{"compound": "barium hexaselenohypodiphosphate (Ba2P2Se6)", "space_group": "R-3, #148", "method": "DFT-HSE06", "theoretical band-gap energy [eV]": 2.1}
{"compound": "BaSr6Bi3Fe3O16", "space_group": "I4mm, #107", "method": "DFT-HSE06", "theoretical band-gap energy [eV]": 0.0}
{"compound": "cubic KY3F10", "method": "DFT-HSE06", "theoretical band-gap energy [eV]": 9.2}
{"compound": "MgBe2F6", "space_group": "C2/c, #15", "method": "DFT-HSE06", "theoretical band-gap energy [eV]": 10.3}
{"compound": "Nb(O2)F5", "space_group": "Imm2", "method": "DFT-HSE06", "theoretical band-gap energy [eV]": 4.3}
{"compound": "K2GePoO6", "space_group": "R3", "method": "DFT-r2SCAN", "theoretical band-gap energy [eV]": 1.9}
{"compound": "C17H17ClN2O2", "space_group": "Pc, #7", "method": "DFT-HSE06", "theoretical band-gap energy [eV]": 3.0}
{"compound": "C23H16O", "space_group": "P-1, #2", "method": "DFT-HSE06", "theoretical band-gap energy [eV]": 3.2}